Simulation summary

Q: What does RPBE give for N at the coincidence interface of Rh(111) with N-terminated wurtzite AlN(000-1) (one solute atom per 0.75 nm², matched at 4:3 surface cells, rotated by 30°, AlN strained by -0.1% and -0.1%) (remark: the same calculation in r2SCAN missed its lab check; an idealized interface, with no sites tried inside the AlN; includes a transfer of charge that parted faces wouldn't have)?
A: The Rice-Wang change in the work of separation per solute atom (negative if embrittling) (solute on the AlN fracture surface) is -2.00 eV.

Q: What does DFT-r2SCAN give for ZnO (space group P63mc) with 2.08% Hf occupancy of the Zn sites (8.8×10²⁰ Hf atoms per cm³) (periodically repeated neutral dopants, lattice constants fixed at the undoped r2SCAN values, no SOC) (remark: the same calculation in HSE06 missed its lab check)?
A: The rise of the absorption edge (undoped host with as many electrons in rigid bands) is 1.648 eV, the optical effective mass (undoped host with as many electrons in rigid bands) is 0.523 m_e and the unscreened plasma energy (undoped host with as many electrons in rigid bands) is 2.16 eV.